Calculated properties

formula	space group	case	method	result
α-MgCl2	R-3m, No. 166	-	optB88-vdW	C33 28.02 GPa; C44 5.55 GPa; Voigt-Reuss-Hill Poisson ratio ν_VRH 0.272
Li2Pt	P6/mmm, No. 191	-	LDA	C33 276.5 GPa; C44 20.18 GPa; Voigt-Reuss-Hill Poisson ratio ν_VRH 0.310; vL (polycrystal) 3.727 km s⁻¹; shear sound speed (polycrystalline) 1.954 km s⁻¹; elastic Debye temperature θD 277.8 K
Ga3PAs2	I-4m2, No. 119	-	PBE	C33 107.6 GPa; C44 54.92 GPa; Voigt-Reuss-Hill Poisson ratio ν_VRH 0.226; theoretical Vickers hardness (Hv, empirical model) 6.627 GPa; vL (polycrystal) 5.115 km s⁻¹; shear sound speed (polycrystalline) 3.042 km s⁻¹
YScAlN3	P3m1, No. 156	same cell size and shape as YScGaN3	r2SCAN	C33 410.1 GPa; C44 114.3 GPa; Voigt-Reuss-Hill Poisson ratio ν_VRH 0.264; vL (polycrystal) 8.114 km s⁻¹; shear sound speed (polycrystalline) 4.593 km s⁻¹; elastic Debye temperature θD 667.9 K
Ga4Te2SeS	P3m1, No. 156	-	PBE+D3(BJ)	C33 38.06 GPa; C44 9.83 GPa; Voigt-Reuss-Hill Poisson ratio ν_VRH 0.251
Ti2AlN3	P63mc	-	PBE	C33 287.9 GPa; C44 72.93 GPa
Pb2SSe	R-3m, No. 166	-	PBE	C33 74.27 GPa; C44 41.36 GPa; Voigt-Reuss-Hill Poisson ratio ν_VRH 0.259; vL (polycrystal) 3.390 km s⁻¹; shear sound speed (polycrystalline) 1.933 km s⁻¹; elastic Debye temperature θD 209.3 K
Zn2SeTe	R3m, No. 160	-	LDA	C33 113.9 GPa; C44 24.54 GPa; Voigt-Reuss-Hill Poisson ratio ν_VRH 0.302; vL (polycrystal) 4.172 km s⁻¹; shear sound speed (polycrystalline) 2.223 km s⁻¹; elastic Debye temperature θD 254.4 K
ScTaO4	I-4m2, No. 119	-	PBE	C33 184.2 GPa; C44 36.17 GPa; directional harmonic mean hole mass ⟨1/mh*⟩⁻¹ 1.922 m0
Na2TaNbO6	R3, No. 146	-	PBEsol	C33 95.39 GPa; C44 27.56 GPa; Voigt-Reuss-Hill Poisson ratio ν_VRH 0.291; vL (polycrystal) 5.079 km s⁻¹; shear sound speed (polycrystalline) 2.756 km s⁻¹; elastic Debye temperature θD 390.9 K
HfSi5N8	I-4, No. 82	-	GFN1-xTB (tight binding)	C33 246.6 GPa; C44 80.94 GPa
InAl2P3	P3m1, No. 156	-	LDA	C33 158.1 GPa; C44 36.54 GPa
Li2TaSbO6	P4/m, No. 83	-	PBE	C33 445.5 GPa; C44 71.04 GPa
wurtzite AlP	P63mc	-	revPBE+D3(BJ)	C33 182.0 GPa; C44 35.76 GPa
HfZrGeSiO8	I-4, No. 82	-	PBEsol	C33 337.4 GPa; C44 79.62 GPa
LiBiO3	R-3c	on the lattice of LiNbO3	PBEsol	C33 230.6 GPa; C44 87.64 GPa